Calculated properties

Formula; Functional; Remark; ΔG_ads (harmonic approximation, 200 °C, 10 Pa) [eV]; ΔG_ads (harmonic approximation, 300 °C, 10 Pa) [eV]; ΔG_ads (harmonic approximation, 400 °C, 10 Pa) [eV]
C2H4 adsorbate on Mo(321); r²SCAN+rVV10//rev-vdW-DF2; the same calculation in rev-vdW-DF2 missed its lab check on binding energies; -0.89; -0.63; -0.36